Computed values

crystal; space group; system; theory; remark; formation energy E_f [eV]
Pt2TiSSe5; P3m1; neutral Pt monovacancy (V_Pt) (next to 6 Se), 36-atom supercell, referenced to the pure elements; HSE06+D3(BJ); doubtful: it includes the strain energy of another functional's geometry; 4.05
Ti2C; Fd-3m; neutral C interstitial, 24-atom cell, Ti-rich; AM05; doubtful: it includes the strain energy of another functional's geometry; 0.21